{"formula": "BaMgGeO4", "sg": "#82", "xc": "r2SCAN meta-GGA", "misfit strain for the best simple symmetry-preserving match to Ge(001) [%]": 0.8}
{"formula": "SrCa(OH)4", "sg": "I41/a", "xc": "r2SCAN meta-GGA", "misfit strain for the best simple symmetry-preserving match to Ge(001) [%]": 12.4}